First-principles data

We ran r2SCAN on Co substituting for Ni in ScNi2B (space group P3212) (1 in 18) and found that its substitution energy E_sub is 0.40 eV. When a (010) film of Pd6AuZn2 (about 11 Å thick ({001} on the underlying tetragonal axes), with Ni for the outermost Pd) is calculated with HSE06, the net magnetic moment μ is 0.33 μB/atom. When Cs2PtI2Br2 (space group Pmm2) is calculated with PET-OMat-S (machine-learned potential), the volume per atom is 49.3 Å³/atom. We ran HSE06 on S_C (next to 3 Hf and 3 Zr) in Hf4Zr3C2N5 (space group Cm) (1 of 6 replaced) and found that its DOS within ~0.4 eV of EF is 0.251 states/eV per atom. When Ba_Sr in Sr2Ca2Au (space group C2/m) (1 of 12 replaced) is calculated with HSE06 (remark: doubtful: the cells may differ in a second way, such as a distortion that only some of them made, so their differences needn't come from the stated change), the DOS within ~0.4 eV of EF is 0.836 states/eV per atom. When Si_Ga (next to 4 Sb) in ordered In0.25Ga0.75P0.5Sb0.5 (space group P-4m2) (1 of 12 replaced) is calculated with r2SCAN, the lattice constant a is 4.191 Å, the c-axis length is 11.78 Å, the average distance from the dopant site to its 4 nearest neighbors is 2.599 Å and the volume change per atom is 0.407 %. When ordered Cu2MgSi0.5Ge0.5Se4 (space group Amm2) is calculated with SCAN (remark: doubtful: it includes the strain energy of another functional's geometry), the enthalpy of formation is -0.58 eV per atom. We ran PBEsol+DMFT on Pb2FeTaO6 (space group I4/m) (remark: not the ground state) and found that its maximum long-time d-shell magnetic moment in the paramagnetic phase is 4.699 Bohr magnetons and its highest instantaneous on-site magnetic moment of the d electrons is 4.727 Bohr magnetons. We ran HSE06 on Ta_Mo in Sr2MoAlO6 (space group Fm-3m) (1 of 4 replaced) and found that its M_tot per cell is 3 Bohr magnetons and its largest atomic spin magnetic moment is 0.793 Bohr magnetons. We ran r2SCAN on VNi2Zn (space group P4/mmm) and found that its lattice constant a is 2.565 Å, its c-axis length is 7.040 Å, its crystallographic density Dx is 8.380 g/cm^3, its nearest-neighbor distance averaged over all atoms is 2.524 Å and its shortest interatomic distance is 2.521 Å. When a (100) slab of Sc4CNO2 (space group I4/mmm) (film thickness 6.7 Å) is calculated with HSE06 (remark: doubtful: it includes the strain energy of another functional's geometry), the E_surf is 1.20 J/m². When the (100) surface of CrSnO4 (space group I-4m2) (5.7 Å film) is calculated with r2SCAN (remark: doubtful: the gap is so narrow that the bands may be crossed or inverted), the calculated electronic band gap is 0.02 eV. We ran PBEsol on Bi substituting for Cd in CdSe (space group Fm-3m) (1 in 16) (remark: doubtful) and found that its substitution energy E_sub is -0.22 eV. When the (100) surface of Al4PAs2Sb (space group I-42m) (11.5 Å film) is calculated with r2SCAN, the CBM depth below vacuum is 4.60 eV. We ran r2SCAN+rVV10 on FeNi6Ga (space group P4/mmm) and found that its DOS within ~0.4 eV of EF is 0.546 states/eV per atom, its spin polarization near the Fermi level is -45.53 % and its largest atomic spin magnetic moment is 3.205 Bohr magnetons. When a (001) slab of Ni6Cu5Al (space group Immm) (film thickness 16.0 Å) is calculated with SevenNet-0 (machine-learned potential), the E_surf is 1.75 J/m². We ran PBEsol on Zr3Pt4Si4 (space group Immm) and found that its DOS within ~0.4 eV of EF is 0.344 states/eV per atom. We ran r2SCAN on Hf_Zr (13-fold site) in Zr6CoSn2 (space group P-62m) (1 of 18 replaced) and found that its lattice constant a is 7.973 Å, its c-axis length is 3.492 Å, its average distance from the dopant site to its 13 nearest neighbors is 3.219 Å and its volume change per atom is -0.228 %. When a (11-20) slab of Ta2MoCrN4 (space group P-6m2) (film thickness 7.1 Å) is calculated with PBEsol, the electron work function is 4.16 eV. We ran N12 on Ti3CuAg2S8 (space group R-3m) and found that its DOS within ~0.4 eV of EF is 0.358 states/eV per atom and its enthalpy of mixing ΔH_mix from the R-3m end members Ti3Cu3S8 and Ti3Ag3S8 is 12.90 meV/atom. When YWN3 (space group Pmc21) is calculated with HISS, the calculated electronic band gap is 3.06 eV. We ran HSE06 on ordered LaAs0.5Sb0.5 (space group P63/mmc) (remark: doubtful: it includes the strain energy of another functional's geometry) and found that its enthalpy of formation is -1.58 eV per atom. We ran PBEsol on a (010) slab of NiAuSn4 (space group P21/c) (film thickness 12.7 Å) and found that its DOS within ~0.2 eV of EF is 0.493 states/eV per atom. When Pb_Cd (site 1 of 3) in ordered CdS0.75Se0.25 (space group Pmn21) (1 of 16 replaced) is calculated with HSEsol, the calculated width of the largest electronic gap close to EF is 1.597 eV and the calculated highest occupied to lowest unoccupied eigenvalue gap is 1.597 eV. We ran LDA on I substituting for Se (next to 1 Sb and 2 Y) in K2YSbSe4 (space group P2/m) (1 in 16) (remark: doubtful: it includes the strain energy of another functional's geometry) and found that its substitution energy E_sub is 0.72 eV. When a (110) slab of V2Pt3 (space group I4/mmm) (film thickness 3.8 Å) is calculated with HSE06 (remark: doubtful: it includes the strain energy of another functional's geometry), the E_surf is 2.61 J/m². We ran PBEsol on a film, in (11-20) orientation, of Y2PtAs2 (≈8-Å-thick layer, indices in the ordered crystal's lattice basis) (remark: doubtful: the gap is so narrow that the bands may be crossed or inverted) and found that its calculated electronic band gap is 0.05 eV. We ran HSE06 on a neutral O vacancy (5-fold site) in La2NiZnO6 (space group C2/m) (40-atom cell) (remark: doubtful: a hybrid seldom loses a moment, so this one has probably kept a false state from its start) and found that its calculated highest occupied to lowest unoccupied eigenvalue gap is 0.117 eV, its M_tot per cell is 0.000 Bohr magnetons and its largest atomic spin magnetic moment is 0.790 Bohr magnetons. When MgScGa (space group P-62m) is calculated with HSE06 (remark: doubtful: it includes the strain energy of another functional's geometry), the enthalpy of formation is -0.47 eV per atom. When NaAlSnPbO6 (space group R3) is calculated with SevenNet-0 (machine-learned potential), the ΘD (elastic) is 424.7 K. When neutral V_W in TaW4 (space group I4/m) (25 atoms per supercell) is calculated with PBEsol, the DOS within ~0.4 eV of EF is 0.548 states/eV per atom. We ran r2SCAN on Cs_K in K2LiScCl6 (space group I4/m) (1 of 10 replaced) and found that its substitution energy E_sub is -0.16 eV.